diamond (C), substitutional B impurity next to the C self-interstitial, charge 0, spin 1/2, about Cs symmetry, nucleus: C with 3 C at 1.53 to 1.55 Å and 1 B at 1.57 Å, 2.29 Å from the atom with the most spin, mean of 2 alike by HSE06 hybrid DFT -> smallest-magnitude principal value of the ¹³C hyperfine tensor 29.6 MHz, principal ¹³C hyperfine coupling constant of intermediate magnitude 30.6 MHz, A(¹³C) principal value (largest in magnitude) 41.7 MHz, core polarisation term of the ¹³C isotropic HFCC -3.13 MHz